| compound | symmetry | functional | magnetic moment per atom [μB/atom] |
|---|---|---|---|
| La5Ge2P2 | Cmce | r2SCAN+rVV10 | 0.00 |
| PdIrFe | P4/nmm | r2SCAN meta-GGA | 0.00 |
| nickel diiodate (Ni(IO3)2) | P2_1 | r2SCAN meta-GGA | 0.00 |
| TiGaI4 | C2/m | r2SCAN+U+rVV10 | 0.00 |
| NpCaLi2F8 | C2 | r2SCAN meta-GGA | 0.00 |
| IrCa6Sb2 | P-62m | r2SCAN+rVV10 | 0.00 |
| Fe4Be3Si3O12Se | P2 | r2SCAN+U | 0.00 |
| spinel MgYb2Se4 | - | r2SCAN+rVV10 | 0.00 |
| FeSrF6 | R-3m | r2SCAN+U | 0.50 |
| Zn2Ir2Co2TiHf | P-4m2 | r2SCAN meta-GGA | 0.00 |
| Fe3Zr5 | P4/mmm | r2SCAN meta-GGA | 0.50 |
| Sc2La2Si2O | I4/mmm | r2SCAN meta-GGA | 0.24 |
| Cu3Sr2O4I2 | I4/mmm | r2SCAN meta-GGA | 0.09 |
| VCdTl2F6 | Fm-3m | r2SCAN+U | 0.30 |
| ScMnKS3 | Cmcm | r2SCAN meta-GGA | 0.00 |
| NH4FeBr3 | P1 | r2SCAN+U+rVV10 | 0.00 |
| Co2LiO4 | P2/m | r2SCAN+U | 0.00 |
| Ga2Au2ZrGd | P-6m2 | r2SCAN meta-GGA | 1.29 |
| RuNiSr4O8 | Cmmm | r2SCAN+U | 0.29 |
| Fe2Ca2Ge2C | C2/m | r2SCAN meta-GGA | 0.00 |
| Fe4V2GeSi | P4/mmm | r2SCAN meta-GGA | 0.00 |
| RhRu2V5 | I4/mmm | r2SCAN meta-GGA | 0.24 |
| VNb2B6 | P6/mmm | r2SCAN meta-GGA | 0.00 |
| NaCu4F8 | C2/m | r2SCAN+U | 0.23 |